PBEsol predicts that Cu2HgSnSeS3 (space group Cm) has a mixing energy relative to Cu2HgSnSe4 and Cu2HgSnS4 in the I-42m structure of 2.205 meV atom⁻¹.
r2SCAN gives Cu2HgSnSe2S2 (space group Fmm2) a mixing energy relative to Cu2HgSnSe4 and Cu2HgSnS4 in the I-42m structure of 5.878 meV atom⁻¹.